MgPtP (P-6m2)
functional: LDA
volume per atom: 16.3 A^3/atom

rhombohedral Hf3ZrMo6Cr2 (R3m, no. 160)
functional: BEEF-vdW
formation energy per atom: -0.12 eV atom⁻¹

trigonal Lu2H2ClI3 (P3m1, no. 156)
functional: rVV10
directional harmonic mean hole mass ⟨1/mh*⟩⁻¹: 1.123 m₀
VRH shear modulus G: 17.06 GPa
VRH Young's modulus: 43.28 GPa
elastic stiffness c11: 92.06 GPa
elastic stiffness c12: 26.81 GPa

Au2HgSiSSe3 (Cm)
functional: r2SCAN
volume per atom: 25.4 A^3/atom

RaPH (R3m)
functional: r2SCAN
volume per atom: 27.2 A^3/atom

triclinic In2IBr (P-1, no. 2)
functional: HSE06+D3(BJ)
remark: doubtful: it relaxed to a cell whose proportions differ from the given one's by over 8%
calculated E_gap: 0.23 eV

orthorhombic TaNbN2 (Pmma, no. 51)
functional: r2SCAN
intrinsic resistivity at 300 K: 24.0 μΩ cm

orthorhombic K2O (Pnma, no. 62)
functional: DD-r2SCANH+SOC
calculated E_gap: 5.36 eV

Ag2CdGeS4 (I-4)
functional: PBEsol
remark: doubtful
average κL at 300 K: 0.927 W/mK
κph(300 K) perpendicular to the c axis: 0.945 W/mK
c-axis κ_lat at 300 K: 0.891 W/mK
Tr(κL)/3 at 300 K with zero isotopic mass variance: 0.931 W/mK

trigonal In2Ga2N3As (P3m1, no. 156)
functional: optB86b-vdW
DOS within ~0.2 eV of EF: 0.098 states/eV per atom

KTlGe2Br6 (R3)
functional: DD-r2SCANH
calculated E_gap: 4.73 eV

monoclinic Nb2Ta2CN3 (Pm, no. 6)
functional: PBEsol
volume per atom: 10.8 A^3/atom